Computed values

CdMg2Pd9 [P-3m1, trigonal]; DFT (r2SCAN); ΔHf -0.41 eV/atom
Mo4NbTa [Cmm2, orthorhombic]; DFT (PBEsol); ΔHf -0.07 eV/atom